| compound | system | functional | remark | Bader charge on the reacting N atom in the transition state [e] | Bader charge on the reacting H atom in the transition state [e] | Bader charge on the reacting Mo atom in the transition state [e] | Bader charge on the reacting Cl atom in the transition state [e] |
|---|---|---|---|---|---|---|---|
| a-Si3N4 slab terminated by NH2 (4.3 nm⁻²) and NH (4.3 nm⁻²) | reaction N-H* + MoO2Cl2 → N-MoO2Cl* + HCl at a full inhibitor layer of benzotriazole (bound by benzotriazole + NH2* → C6H4N3* + NH3; 3.4 per nm²), 1.16 nm² cell | r2SCAN+rVV10 | an unconfirmed saddle; one patch of a glass that a learned potential made; the slab has a lower form | -2.00 | 0.41 | 2.49 | -0.51 |